Computed values

HSE06 gives Ta₇Nb₇V₇C₁₂P₂ (P1) (closely spaced impurity pair) (remark: doubtful: it includes the strain energy of another functional's geometry) an interaction energy of the pair (negative for attraction) of -1.331 eV.
HSE06 predicts that Ru₂Al₁₁Pb (P1) (dopants far apart) (remark: doubtful: it includes the strain energy of another functional's geometry) has an interaction energy of the pair (negative for attraction) of -0.204 eV.
PET-OMat-S (machine-learned potential) predicts that Zr₂MgTi₅Ru₄ (I4mm) (closely spaced impurity pair) has an interaction energy of the pair (negative for attraction) of 0.377 eV.
MACE-MPA-0 (machine-learned potential) predicts that Y₃MnAlPS₆ (P1) (closely spaced impurity pair) (remark: not the ground state) has an interaction energy of the pair (negative for attraction) of 0.669 eV.
HSE06 predicts that ZrW₆B₇ (C2/c) (dopants far apart) (remark: doubtful: it includes the strain energy of another functional's geometry) has an interaction energy of the pair (negative for attraction) of 0.013 eV.
HISS gives Al₁₃Ge₂P₁₀Sb₅ (P1) (middle one of the dopant pairs) (remark: doubtful: it includes the strain energy of another functional's geometry) an interaction energy of the pair (negative for attraction) of -0.249 eV.
MACE-MPA-0 (machine-learned potential) predicts that Hf₃Nb₆Al₅Hg (Pmc2₁) (dopants far apart) has an interaction energy of the pair (negative for attraction) of -0.038 eV.
HSE06 gives Y6Pd3In22Sn2 (P2) (far pair) (remark: doubtful: it includes the strain energy of another functional's geometry) an interaction energy of the pair (negative for attraction) of 0.281 eV.
r2SCAN gives Nb2PtRh5 (P4/mmm) (far pair) an interaction energy of the pair (negative for attraction) of 0.098 eV.
HSE06 gives V4SO7 (Imm2) (middle pair) (remark: doubtful: it includes the strain energy of another functional's geometry) an interaction energy of the pair (negative for attraction) of -2.487 eV.
r2SCAN+SOC gives Pt₂Au₁₉Cu₁₄ (R-3) (dopants far apart) (remark: doubtful: it includes the strain energy of another functional's geometry) an interaction energy of the pair (negative for attraction) of 0.032 eV.
r2SCAN50 predicts that ordered Rb₂AgAsSe₀.₅S₃.₅ (P1) (dopants far apart) (remark: doubtful: it includes the strain energy of another functional's geometry) has an interaction energy of the pair (negative for attraction) of -0.019 eV.
HSE06 gives Ga2Al10SiAs5Sb6 (Cm) (close pair) (remark: doubtful: it includes the strain energy of another functional's geometry) an interaction energy of the pair (negative for attraction) of -0.054 eV.
r2SCAN predicts that Ba₃AlSb₂SO₈ (P-1) (closely spaced impurity pair) (remark: doubtful: the cells may differ in a second way, such as a distortion that only some of them made, so their differences needn't come from the stated change) has an interaction energy of the pair (negative for attraction) of -0.742 eV.
PBEsol gives Si35C33O2 (P1) (middle pair) (remark: doubtful: the cell isn't fully relaxed) an interaction energy of the pair (negative for attraction) of 0.819 eV.
PBEsol gives Ta₄CdRh₁₁ (P4/mmm) (middle one of the dopant pairs) (remark: doubtful) an interaction energy of the pair (negative for attraction) of 0.039 eV.
PBEsol gives La₆Cu₃Zn₁₀In₂Ga₉ (P1) (middle one of the dopant pairs) (remark: doubtful) an interaction energy of the pair (negative for attraction) of 0.201 eV.
r2SCAN gives Cs₆Na₂Pb₇Sb (P1) (dopants far apart) (remark: doubtful) an interaction energy of the pair (negative for attraction) of 0.094 eV.
r2SCAN+SOC predicts that Hf₂W₁₀Mo₉C₂₁ (P-62m) (dopants far apart) (remark: doubtful: it includes the strain energy of another functional's geometry) has an interaction energy of the pair (negative for attraction) of -0.025 eV.
rVV10+U predicts that Ag₄Zn₂Sn₂S₂Te₅I (P1) (closely spaced impurity pair) (remark: doubtful: it includes the strain energy of another functional's geometry) has an interaction energy of the pair (negative for attraction) of -0.255 eV.
r2SCAN+rVV10 predicts that Fe₈Co₂Ni₅Pt (I-42m) (middle one of the dopant pairs) (remark: doubtful: it includes the strain energy of another functional's geometry) has an interaction energy of the pair (negative for attraction) of -0.088 eV.
r2SCAN gives Be₂Cd₅GaSe₈ (P1) (closely spaced impurity pair) (remark: doubtful) an interaction energy of the pair (negative for attraction) of -0.806 eV.
r2SCAN+SOC predicts that La₅ZrZn₆Sn₆ (P3) (dopants far apart) (remark: doubtful: it includes the strain energy of another functional's geometry) has an interaction energy of the pair (negative for attraction) of -0.644 eV.
HSE06 predicts that Cd4P7Te (P1) (middle pair) (remark: doubtful: it includes the strain energy of another functional's geometry) has an interaction energy of the pair (negative for attraction) of -1.020 eV.